Calculated properties

Crystal, Space group, Functional, Remark, ΔH_mix relative to AlB3Sb4 (P-43m) and AlB3As4 (P-43m) [meV/atom]
AlB3Sb2As2, Cmm2, DFT (PBE), doubtful: it includes the strain energy of another functional's geometry, 45.05